{"compound": "SrAg2Zn", "space_group": "R3m", "method": "rMS-RPBEl", "cell volume per atom [Å³ per atom]": 25.2}